First-principles data

## NiSi4Ti (Amm2)
MACE-MPA-0 (machine-learned potential) results
lowest q = 0 optical phonon frequency ν_opt (minus sign if imaginary): 47.82 cm⁻¹

## NaSi2N3 (Cmc21), -1.6% uniaxial strain along [010]
PBEsol results
remark: without LO-TO splitting
highest-frequency Γ mode without LO–TO splitting: 1100 cm⁻¹